Calculated properties

hydroxylated α-cristobalite SiO2(101) (single silanols, 4.9 OH/nm²), band of the Si-O stretch of OH bonded to Hf and Si (one mode per cell) at the reacting site after the step O-H* + Hf(OEt)4 → O-Hf(OEt)3* + EtOH, simulation cell of 1.6 nm²
functional: rev-vdW-DF2
remark: the product may have lower forms
average length of the bonds undergoing the stretching vibration: 1.661 Å